Simulation summary

ωB97X-D3(BJ) run on gaseous SiHF3 finished: dipole moment = 1.33 D
ωB97M-V//ωB97X-D3(BJ) run on WH5⁺(g) dissociating from its rearranged geometry to WH4⁺(g) and H(g) (remark: not checked against measurements) finished: dissociation energy at 0 K = 2.67 eV
rev-vdW-DF2 run on pseudomorphic Os on bare cubic TaN(100) (remark: the same calculation in r2SCAN+rVV10 missed its lab check on wetting; a layer relaxed to another structure in this method; includes a change of the substrate itself; a form with a torn or sheared substrate is lower; a soft, vacancy-free slab, unlike the real crystal; the slab's layers can slide, which moves energies by 0.2 eV) finished: energy per atom to add monolayer 3 from the unstrained bulk metal = 0.64 eV
LAK + Landauer transport run on silver at the Σ5 [001](310) symmetrical tilt grain boundary in fcc copper, Cu-site substitution, solute areal density 2.47 nm⁻² (remark: the same calculation in r2SCAN missed its lab check on pure metals' clean boundaries) finished: specific resistance added to the clean boundary's = 0.018 fΩ m², specific resistance = 0.175 fΩ m², mean electron reflection probability = 16.7 %, Landauer conductance per area = 0.9508 ×10¹⁵ S/m²